Simulation summary

We ran PET-OMAD-S+D3(BJ) (machine-learned potential) on monoclinic ordered Al0.5In0.25Ga0.25Te0.25Se0.75 (space group Cm, No. 8) and found that its isotropic shear modulus μ (Hill approximation) is 18.72 GPa, its Hill-averaged Young's modulus is 47.58 GPa, its highest Gamma-point phonon wavenumber of the calculated cell is 373.8 cm^-1 and its E_mix (ref. In3GaTeSe3 and Al3GaTeSe3, both Cm) is -8.627 meV/atom.
When rhombohedral ordered ScIn0.5Ga0.5O3 (space group R3, No. 146) is calculated with MACE-MPA-0 (machine-learned potential), the isotropic shear modulus μ (Hill approximation) is 71.55 GPa, the Hill-averaged Young's modulus is 187.8 GPa, the highest Gamma-point phonon wavenumber of the calculated cell is 612.0 cm^-1, the E_mix (ref. ScInO3 and ScGaO3, both R-3) is 8.323 meV/atom, the ν (Hill average) is 0.312 and the vL (polycrystal) is 7.086 km s⁻¹.
When ferroelectric LiNbO3 (space group R3c, No. 161) is calculated with DFT-r2SCAN, the isotropic shear modulus μ (Hill approximation) is 66.91 GPa, the Hill-averaged Young's modulus is 168.6 GPa, the C11 is 206.9 GPa, the C12 is 62.28 GPa, the C13 is 69.03 GPa and the C33 is 240.9 GPa. In experiments on LiNbO3 (R3c), the shear modulus is 66.2 GPa (trigonal, single crystal, 293 K, Hill average of single-crystal constants, adiabatic, resonance), the Young's modulus is 170 GPa, the C11 is 203 GPa (single crystal, constant field), the C12 is 53 GPa (single crystal, constant field), the C13 is 75 GPa (trigonal, single crystal, 293 K, ultrasonic) and the C33 is 245 GPa (single crystal, constant field).
We ran PET-MAD-S 1.6 (machine-learned potential) on orthorhombic TaV2C3 (space group Immm, No. 71) and found that its isotropic shear modulus μ (Hill approximation) is 131.0 GPa, its Hill-averaged Young's modulus is 331.9 GPa, its highest Gamma-point phonon wavenumber of the calculated cell is 636.3 cm^-1, its E_mix (ref. TaC and VC, both Fm-3m) is 10.52 meV/atom, its ν (Hill average) is 0.267 and its vL (polycrystal) is 6.739 km s⁻¹.
We ran PET-OMAD-S+D3(BJ) (machine-learned potential) on monoclinic Bi2InSb3Te9 (space group Cm, No. 8) and found that its isotropic shear modulus μ (Hill approximation) is 19.05 GPa, its Hill-averaged Young's modulus is 50.27 GPa and its ν (Hill average) is 0.319.
When triclinic ordered Al0.75In1.25O3 (space group P1, No. 1) is calculated with SevenNet-0 (machine-learned potential), the isotropic shear modulus μ (Hill approximation) is 67.42 GPa, the Hill-averaged Young's modulus is 177.0 GPa, the highest Gamma-point phonon wavenumber of the calculated cell is 642.5 cm^-1, the E_mix (ref. In2O3 and Al2O3, both Pbcn) is 40.96 meV/atom, the ν (Hill average) is 0.313 and the vL (polycrystal) is 6.207 km s⁻¹.
We ran PET-OMat-S (machine-learned potential) on CaY2TeSe3 (space group Pm) and found that its isotropic shear modulus μ (Hill approximation) is 24.64 GPa, its Hill-averaged Young's modulus is 60.77 GPa, its highest Gamma-point phonon wavenumber of the calculated cell is 215.2 cm^-1, its E_mix (ref. CaY2Te4 and CaY2Se4, both P2/m) is 7.359 meV/atom, its ν (Hill average) is 0.233 and its vL (polycrystal) is 3.949 km s⁻¹.
When Fe2Pt8Co5Ni (space group I-42m) is calculated with EAM (force field), the isotropic shear modulus μ (Hill approximation) is 63.00 GPa, the Hill-averaged Young's modulus is 172.6 GPa, the highest Gamma-point phonon wavenumber of the calculated cell is 259.7 cm^-1, the E_mix (ref. FePt4Ni3 and FePt4Co3, both P-4m2) is -0.351 meV/atom, the ν (Hill average) is 0.370 and the vL (polycrystal) is 4.312 km s⁻¹.
We ran PET-OMat-S (machine-learned potential) on triclinic HfGeSi4N8 (space group P1, No. 1) and found that its isotropic shear modulus μ (Hill approximation) is 87.81 GPa, its Hill-averaged Young's modulus is 225.9 GPa, its highest Gamma-point phonon wavenumber of the calculated cell is 941.8 cm^-1, its E_mix (ref. GeSi2N4 and HfSi2N4, both Cc) is 61.72 meV/atom, its ν (Hill average) is 0.286 and its vL (polycrystal) is 7.531 km s⁻¹.
We ran MACE-MPA-0 (machine-learned potential) on KNaSb2O6 (space group R3) and found that its isotropic shear modulus μ (Hill approximation) is 30.11 GPa, its Hill-averaged Young's modulus is 75.39 GPa, its highest Gamma-point phonon wavenumber of the calculated cell is 633.8 cm^-1, its E_mix (ref. NaSbO3 and KSbO3, both R-3) is 19.1 meV/atom, its ν (Hill average) is 0.252 and its vL (polycrystal) is 4.525 km s⁻¹.
We ran PET-MAD-S 1.6 (machine-learned potential) on orthorhombic ordered Zn0.25Cd0.75Te0.5Se0.5 (space group Fmm2, No. 42) and found that its isotropic shear modulus μ (Hill approximation) is 17.13 GPa, its Hill-averaged Young's modulus is 45.54 GPa, its highest Gamma-point phonon wavenumber of the calculated cell is 190.2 cm^-1, its E_mix (ref. Cd2TeSe and Zn2TeSe, both P-4m2) is 3.150 meV/atom, its ν (Hill average) is 0.329 and its vL (polycrystal) is 3.464 km s⁻¹.
When cubic TaNiSi (space group F-43m, No. 216) is calculated with PET-OMat-S (machine-learned potential), the isotropic shear modulus μ (Hill approximation) is 65.11 GPa, the Hill-averaged Young's modulus is 175.9 GPa, the C11 is 278.0 GPa, the C12 is 155.8 GPa and the C44 is 67.91 GPa.
We ran PET-MAD-S 1.6 (machine-learned potential) on Au and found that its isotropic shear modulus μ (Hill approximation) is 22.07 GPa, its Hill-averaged Young's modulus is 62.33 GPa, its C11 is 140.4 GPa, its C12 is 106.7 GPa and its C44 is 26.44 GPa. In the lab, it shows a shear modulus of 28 GPa (fcc, 293 K), a Young's modulus of 81 GPa (fcc, 293 K), a C11 of 186 GPa (fcc), a C12 of 157 GPa (fcc) and a C44 of 42 GPa (fcc).
When orthorhombic ordered In0.5Ga0.5P0.25Sb0.75 (space group Amm2, No. 38) is calculated with MACE-MPA-0 (machine-learned potential), the isotropic shear modulus μ (Hill approximation) is 21.07 GPa, the Hill-averaged Young's modulus is 55.09 GPa, the highest Gamma-point phonon wavenumber of the calculated cell is 288.2 cm^-1, the E_mix (ref. Ga4PSb3 and In4PSb3, both Amm2) is 6.743 meV/atom, the ν (Hill average) is 0.307 and the empirically predicted hardness HV is 3.182 GPa.
When rhombohedral ordered Mg0.5Zn0.5SnO3 (space group R3, No. 146) is calculated with MACE-MPA-0 (machine-learned potential), the isotropic shear modulus μ (Hill approximation) is 57.75 GPa, the Hill-averaged Young's modulus is 153.2 GPa, the C11 is 269.2 GPa, the C12 is 125.2 GPa, the C13 is 84.14 GPa and the C33 is 215.8 GPa.
We ran SevenNet-l3i5+D3(BJ) (machine-learned potential) on monoclinic ordered CuIn0.5Al0.5O2 (space group C2/m, No. 12) and found that its isotropic shear modulus μ (Hill approximation) is 52.09 GPa, its Hill-averaged Young's modulus is 140.7 GPa, its ν (Hill average) is 0.351, its vL (polycrystal) is 6.244 km s⁻¹, its shear sound speed (polycrystalline) is 2.995 km s⁻¹ and its θD from elastic constants is 439.2 K.
We ran PET-OMAD-S (machine-learned potential) on monoclinic ordered RuGe0.5Si0.5 (space group P2_1, No. 4) and found that its isotropic shear modulus μ (Hill approximation) is 84.59 GPa and its Hill-averaged Young's modulus is 220.2 GPa.
When cubic ordered Si0.5Sn0.375Ge0.125 (space group P-43m, No. 215) is calculated with DFT-r2SCAN, the isotropic shear modulus μ (Hill approximation) is 46.03 GPa, the Hill-averaged Young's modulus is 112.5 GPa, the E_mix (ref. SiSn and SiGe, both F-43m) is 27.30 meV/atom, the ν (Hill average) is 0.222, the empirically predicted hardness HV is 6.950 GPa and the vL (polycrystal) is 5.426 km s⁻¹.
When orthorhombic ordered W0.5Mo0.5Se1.5Te0.5 (space group Pmc2_1, No. 26) is calculated with PET-MAD-S 1.6+D3(BJ) (machine-learned potential), the isotropic shear modulus μ (Hill approximation) is 32.38 GPa and the Hill-averaged Young's modulus is 78.13 GPa.
When rhombohedral ordered Na0.5Li0.5Ta0.5Nb0.5O3 (space group R3, No. 146) is calculated with SevenNet-l3i5 (machine-learned potential), the isotropic shear modulus μ (Hill approximation) is 48.26 GPa, the Hill-averaged Young's modulus is 124.2 GPa, the C11 is 172.1 GPa, the C12 is 51.33 GPa, the C13 is 59.69 GPa and the C33 is 189.6 GPa.
When TaNbC2 (space group P4/mmm) is calculated with PET-OMat-S (machine-learned potential), the isotropic shear modulus μ (Hill approximation) is 167.2 GPa, the Hill-averaged Young's modulus is 423.3 GPa and the E_mix (ref. TaC and NbC, both Fm-3m) is -2.469 meV/atom.
We ran DFT-PBE on orthorhombic ordered Hf0.5Zr0.5GeO4 (space group C222, No. 21) and found that its isotropic shear modulus μ (Hill approximation) is 56.22 GPa and its Hill-averaged Young's modulus is 151.7 GPa.
We ran SevenNet-l3i5 (machine-learned potential) on cubic Y3AlF12 (space group Im-3m, No. 229) and found that its isotropic shear modulus μ (Hill approximation) is 30.35 GPa, its Hill-averaged Young's modulus is 80.97 GPa, its highest Gamma-point phonon wavenumber of the calculated cell is 651.8 cm^-1 and its ν (Hill average) is 0.334.
When monoclinic Sc2AlN3 (space group C2/m, No. 12) is calculated with MACE-MPA-0 (machine-learned potential), the isotropic shear modulus μ (Hill approximation) is 142.7 GPa and the Hill-averaged Young's modulus is 351.7 GPa.